Calculated properties

## Ni7Si in Fm-3m, neutral C interstitial, 32-atom cell
PBEsol results
near-Fermi-level density of states (DOS, window half-width ≈ 0.4 eV): 1.235 states/eV per atom
spin polarization P close to the Fermi level: -23.21 %
largest local magnetic moment (spin contribution): 0.446 Bohr magnetons

## monoclinic As2S2Se in #14, 2D sheet, 1 ML
HISS results
ionization energy: 6.56 eV

## CrNi3 in P4/mmm
PBEsol results
near-Fermi-level density of states (DOS, window half-width ≈ 0.4 eV): 1.453 states/eV per atom

## TaIr2, (010) thin film, thickness ≈ 12 Å, Au substituted for the outermost Ir
HSE06 results
near-Fermi-level density of states (DOS, window half-width ≈ 0.2 eV): 0.320 states/eV per atom

## monoclinic V2WMoSi8 in #10, Hf dopant on a vanadium site (site 2 of 2), 1 of 4 replaced
BLYP results
remark: doubtful: it includes the strain energy of another functional's geometry
substitution energy: 0.40 eV

## monoclinic NiNb2S4Se2 in #12
r2SCAN+D3(BJ) results
ΔEf: -0.96 eV/atom

## monoclinic Y2Fe2CSi2 in #12, Ga dopant on a Si site, 1 of 8 replaced
PBEsol results
near-Fermi-level density of states (DOS, window half-width ≈ 0.4 eV): 0.480 states/eV per atom

## Ba2CoN2, (001) thin film, thickness ≈ 13 Å, indices referred to the ordered cell, C substituted for the outermost N
HSE06 results
calculated minimum vertical band gap: 1.172 eV

## triclinic PdAu4In in #2
r²SCAN results
calculated band gap Eg: 0.00 eV

## rhombohedral MgCd2ZnS4 (11-20) in #160, 6.0 Å thick
PBEsol results
calculated band gap Eg: 2.19 eV

## monoclinic Sr2VPO7 in #8, Na dopant on a Sr site, 1 of 6 replaced
r²SCAN results
cell length a: 7.396 Å
cell parameter along the b axis: 9.567 Å
length of lattice vector c: 4.856 Å
average nearest-neighbor distance at the 6-coordinate dopant site: 2.429 Å
relative variation of the volume per atom: -1.379 %

## monoclinic InTaO4 in #12
HSE06 results
ΔEf: -2.42 eV/atom